Calculations on a Ta-for-Hf substitution in ferroelectric orthorhombic HfO2 (charge -2, spin 1/2, about C1 symmetry, nucleus: Hf with 7 O at 2.07 to 2.21 Å, 3.51 Å from the atom with the most spin) with HSE06 (remark: hardly checked against measurements for such a metal; this charge is never the stable one; the electron may be partly the host's own; the isotropic part lacks core polarization) yield a principal ¹⁷⁷Hf hyperfine value (smallest in size) of 6.04 MHz, a principal ¹⁷⁷Hf hyperfine value (middle in size) of 6.62 MHz and a principal ¹⁷⁷Hf hyperfine value (largest in size) of 7.09 MHz.